First-principles data

| Formula | Space group | System | Theory | Mean atomic volume [Å3/atom] |
|---|---|---|---|---|
| Ba2Cu4Sn3Bi | P-4m2 | +1% biaxial strain in the (100) plane | HSE06 | 24.7 |